DFT results

Within DFT-PBE, a sheet of B2PN (-0.8% uniaxial strain along a shortest lattice vector) is found to have an ionization energy of 4.76 eV.

Within HSE06@PBE, an atomically thin sheet of ordered W0.5Mo0.5Te2 (strained +2.4% along both in-plane axes) is found to have an ionization energy of 4.99 eV.

An atomically thin sheet of BiITe (strained -1% along both in-plane axes) was studied in DFT (r2SCAN) (remark: doubtful), where its ionization energy equals 6.18 eV.

Within DFT-PBE, an atomically thin sheet of ClInO is found to have an ionization energy of 7.72 eV.

A sheet of PbPTe3 was studied in DFT (r2SCAN), where its ionization energy equals 5.39 eV.

An atomically thin sheet of ordered PbS0.5Se0.5 (strained -1.5% along both in-plane axes) was studied in DFT-PBEsol (remark: doubtful), where its ionization energy equals 4.22 eV.

An atomically thin sheet of HfO2 was studied in revPBE, where its ionization energy equals 7.94 eV.

Within DFT-PBE, a sheet of Ge2SSe (remark: doubtful) is found to have an ionization energy of 4.36 eV.

An atomically thin sheet of SSeW was studied in HSE06@PBE (remark: doubtful), where its ionization energy equals 5.22 eV.

Within DFT-PBEsol, a sheet of In2TeSe (-1% uniaxial strain in its plane, at right angles to a shortest lattice vector) (remark: doubtful) is found to have an ionization energy of 5.24 eV.

Within DFT-PBE, an atomically thin sheet of Hf3S4Se2 (-1% in-plane uniaxial strain perpendicular to the shortest lattice vector) is found to have an ionization energy of 5.95 eV.

An atomically thin sheet of ordered MoSe0.5S1.5 (-0.8% uniaxial strain along the shortest lattice vector) was studied in DFT-PBEsol, where its ionization energy equals 5.76 eV.

Within RPBE, a sheet of In2Ga2SSe3 (-0.75% biaxial strain in its plane) (remark: doubtful) is found to have an ionization energy of 5.68 eV.

Within r²SCAN+rVV10, an atomically thin sheet of S8Sn3Zr is found to have an ionization energy of 6.97 eV.

Within hybrid DFT (HSE06), an atomically thin sheet of AsBrCd2 (remark: doubtful) is found to have an ionization energy of 5.00 eV.

An atomically thin sheet of ordered MoSe1.75S0.25 was studied in DFT-PBE (remark: doubtful), where its ionization energy equals 5.45 eV.

Within hybrid DFT (HSE06), an atomically thin sheet of BrCuTe2 is found to have an ionization energy of 5.88 eV.

A sheet of Ge4SSeTe2 (+3% biaxial strain in its plane) was studied in HSE06@PBE, where its ionization energy equals 4.75 eV.

An atomically thin sheet of Ga2In4SSe5 (strained -0.75% along both in-plane axes) was studied in PBE+D3 (remark: doubtful), where its ionization energy equals 5.82 eV.

Within LAK, an atomically thin sheet of BiS3Sb3Te3 (strained +6% along both in-plane axes) (remark: doubtful) is found to have an ionization energy of 5.17 eV.

Within PBE+D3(BJ), an atomically thin sheet of ordered AlTe0.25Se0.625S0.125 is found to have an ionization energy of 5.63 eV.

A sheet of AsI3 (+2% biaxial strain in its plane) was studied in DFT-PBEsol, where its ionization energy equals 6.25 eV.

An atomically thin sheet of HfSTe (strained +1.5% along both in-plane axes) was studied in DFT-PBEsol (remark: doubtful), where its ionization energy equals 5.45 eV.

A sheet of Zn2SnBr6 was studied in DFT-PBE, where its ionization energy equals 6.34 eV.

Within WC, an atomically thin sheet of Sb2SeTe2 (-1.5% uniaxial strain along the shortest lattice vector) (remark: doubtful) is found to have an ionization energy of 4.82 eV.

An atomically thin sheet of Se2Zr was studied in hybrid DFT (HSE06), where its ionization energy equals 5.93 eV.

An atomically thin sheet of ordered W0.75Mo0.25S2 (+2% in-plane uniaxial strain perpendicular to the shortest lattice vector) was studied in DFT-PBE, where its ionization energy equals 5.62 eV.

Within DFT-PBEsol, a sheet of VCrCl6 (+1% uniaxial strain in its plane, at right angles to a shortest lattice vector, other dimensions held) (remark: doubtful: a control may not isolate what it is meant to, or may not be quite as described) is found to have an ionization energy of 5.81 eV.

Within DFT-PBEsol, an atomically thin sheet of InTe is found to have an ionization energy of 5.10 eV.

Within DFT-PBEsol, an atomically thin sheet of O4PbSn3 (remark: doubtful) is found to have an ionization energy of 5.39 eV.

Within DFT-PBEsol, an atomically thin sheet of ordered PtS0.5Se1.5 (strained +2% along both in-plane axes) (remark: doubtful) is found to have an ionization energy of 5.62 eV.

An atomically thin sheet of Bi2SeTe2 (-2% in-plane uniaxial strain perpendicular to the shortest lattice vector) was studied in DFT (r2SCAN) (remark: doubtful), where its ionization energy equals 6.11 eV.